Computed values

At the dielectric-dependent r2SCAN hybrid on r2SCAN geometries level, Cr substituting for Si at the Si-core Lomer edge dislocation in SiC [F-43m] (Burgers vector 1/2⟨110⟩, line along ⟨110⟩, glide plane (001), core structure: 5/7 ring, one defect per 12.3 Å of line) (remark: the same calculation in r2SCAN missed its lab check in Si; the crystal between the cell's cores is strongly sheared) shows a defect–dislocation binding energy for q = 0, positive for attraction of 0.75 eV.